Simulation summary

Q: What does optB86b-vdW give for a parallel bilayer of MgBr2 on HfSe2 in AbC CaB stacking (sites lettered from the bottom, anions in capitals, strained to a common lattice) (remark: not checked against measurements; sensitive to the choice of valence shells)?
A: The stacking energy relative to AbC AbC is 64.83 meV per unit cell and the interlayer gap Δz between the interfacial atomic planes is 3.747 Å.

Task: estimate the PBEsol on HSE06 geometries result for a pair made of Ga incorporated on the Sn sublattice and Ga incorporated on the Sn sublattice in rutile tin(IV) oxide (charge -1, spin 1/2, about Cs symmetry, nucleus: Sn with 6 O at 2.05 to 2.09 Å, 3.76 Å from the atom with the most spin).
Answer: spin density integrated over the atom's Voronoi cell -0.001 electrons

Task: estimate the RPBE result for an intact Si–O bond near the interface between Si4O5N2 and Si(001) (1.4 Å into the amorphous Si4O5N2 from interface 1, total charge 0, reaction: among the atoms of Si-O + HF, a step that breaks F-H and forms Si-F and O-H) (remark: one path at one site in one model; a more direct path may be much lower; not checked against measurements).
Answer: energy at the top of the minimum-energy path relative to the unreacted neutral site and isolated HF 1.86 eV

Q: What does ωB97M-V/C-PCM//B3LYP-D4 give for the aqueous oxidation of the Si-C bond of Si(OH)F2-CH3 (a cluster model of a low-k organosilicate) by HO2⁻ (3 additional explicit water molecules, 1 M etchant, stepwise oxidation) (remark: this method missed its lab check; probably too high, as this functional overestimates saddles with a long O-O bond)?
A: The overall free-energy barrier ΔG‡ (25 °C, largest climb from the reactants or any earlier minimum) is 117.8 kJ/mol and the common logarithm of the transition-state theory (TST) rate per bond per second in 1 molar etchant at 25 °C is -7.8.

Q: What does PBEsol on rescaled r2SCAN geometries give for a freestanding 0.52 nm thick membrane with (0001) surface orientation, made of Al3Pd2 (P-3m1) (slab of 5 atomic planes cleaved to leave Al 1.02 Å above the underlying Pd plane on each face, conduction along [1-100] at 300 K) (remark: not checked against measurements)?
A: The ballistic conductance per unit width is 4.68 G₀/nm, the ballistic conductance per unit cross-sectional area is 0.704 ×10¹⁵ S/m², the (G_bal/A)/(G_bal/A)_bulk is 1.24 and the bulk-normalized conductivity (CRTA, same τ as bulk) is 1.25.

Q: What does RPBE on rescaled PBEsol geometries give for the step along [010] on the (100) surface of Pt (Fm-3m) (unreconstructed, one layer high) (remark: the same calculation in r2SCAN+rVV10 missed its lab check)?
A: The isolated-ledge energy per unit length extrapolated from vicinal surfaces with 5.9–13.7 Å wide terraces is 28.9 meV/Å.

Q: What does HSE06 at r2SCAN's lattice give for a pair made of Hf incorporated on the Al sublattice and Si incorporated on the Al sublattice in sapphire (aluminum(III) oxide) (charge state 0, C3 symmetry)?
A: The average distance between the defect Si atom and 3 neighboring O atoms is 1.717 Å.

Task: estimate the LAK on r2SCAN geometries result for an In atom (bonded to 6 O; 3.51 Å from the defect) at an O vacancy holding one H (charge +1; as H on metal; the missing O was bonded to 4 In; nearest metals In at 2.0 Å, In at 2.2 Å, In at 2.3 Å, In at 2.6 Å and In at 3.6 Å) in amorphous In-Ga oxide (In:Ga = 2:1) (remark: such values missed their lab check, which had only other elements; a learned potential made the glass).
Answer: ¹¹⁵In C_Q -126 MHz

Q: What does rev-vdW-DF2 give for a single Si adatom on bare TaC(100) (remark: not checked against measurements)?
A: The adsorption energy referenced to the isolated gas-phase atom (negative if bound) is -4.566 eV.

Q: What does HSE06 give for N_O point defect close to the interface of amorphous Al2O3 on amorphous InGaZnO4 (z = 1.4 Å into a-Al2O3 (z = 0 at interface 2), bonding neighbors: 3 Al) (remark: one site in one model; this method missed its lab check)?
A: The E(0/-1) − E_V, with E_V of amorphous InGaZnO4 is 2.17 eV, the energy from the 0/-1 transition level up to the amorphous InGaZnO4 CBM is 0.45 eV, the E(0/-1) − E_V, with E_V of amorphous Al2O3 is 1.99 eV and the energy from the 0/-1 transition level up to the amorphous Al2O3 CBM is 3.45 eV.

Q: What does rev-vdW-DF2 give for the reaction CoCp2(g) + 20/3 O3(g) → Co(s) + 10 CO2(g) + 5 H2(g) (remark: this method missed its lab check, putting depositions too far uphill)?
A: The reaction energy (electronic) is -49.80 eV, the free energy change of the reaction at 200 °C, 1 bar of each gas is -54.58 eV, the free energy change of the reaction at 300 °C, 1 bar of each gas is -55.47 eV and the free energy change of the reaction at 400 °C, 1 bar of each gas is -56.37 eV.

Q: What does r2SCAN give for an In atom (bonded to 5 O at 2.03 to 2.46 Å) in amorphous phase of In-Ga-Zn-O with 2:1:2 cation stoichiometry (melt-quench model no. 6, without defects) (remark: such values missed their lab check, which had only other elements; a learned potential made the glass)?
A: The ¹¹⁵In C_Q is -311 MHz and the asymmetry parameter of the nuclear quadrupole interaction is 0.59.

Q: What does r2SCAN give for interstitial Co in Aurivillius-phase SrBi2Ta2O9 (Cmc21)?
A: The Bader charge of the Co atom in charge state +5 is 1.68 e, the Bader charge of the Co atom in charge state +4 is 1.60 e, the Bader charge of the Co atom in charge state +3 is 1.43 e, the Bader charge of the Co atom in charge state +1 is 0.97 e and the Bader charge of the Co atom in charge state -1 is 0.23 e.

Task: estimate the HSE06 on r2SCAN geometries result for an O atom (bonded to 4 Zn; 2.85 Å from the defect) at an O vacancy holding two H (charge +2; as one H on metal and a hydroxyl; the missing O was bonded to 2 In and 2 Zn; nearest metals Zn at 1.9 Å, Zn at 1.9 Å, In at 2.6 Å, In at 2.9 Å and Zn at 3.3 Å) in amorphous In-Zn mixed oxide with a molar In-to-Zn ratio of 1:5 (remark: such values missed their lab check; a learned potential made the glass; the sign means little, as η is near 1).
Answer: ¹⁷O C_Q -2.59 MHz

Q: What does PBEsol give for HfO2 in the tetragonal P42/nmc structure with Sc replacing 6.25% of the cations and H replacing 3.12% of the anions (unstressed, disorder represented by a single Hf30Sc2O62H2 quasirandom cell) (remark: not checked against measurements)?
A: The pseudocubic lattice parameter, shortest axis is 5.043 Å, the intermediate pseudocubic lattice constant is 5.044 Å and the largest of the three pseudocubic cell lengths is 5.159 Å.

Q: What does r2SCAN+rVV10 give for a C atom (bonded to H and 2 C) of intact adsorbed acetylacetone (enol) on hydroxylated m-HfO2(-111) termination (per nm²: 2.3 terminal OH, 2.3 μ-OH, 2.3 H2O) (coverage 0.76 × 10¹⁴ cm⁻²) (remark: at best metastable, as a reacted form is lower)?
A: The C-H bond distance is 1.08 Å, the lower end of the C–C bond-length range is 1.37 Å, the longest C-C bond distance is 1.42 Å and the z coordinate relative to the highest non-hydrogen atom of the slab without adsorbate is 2.4 Å.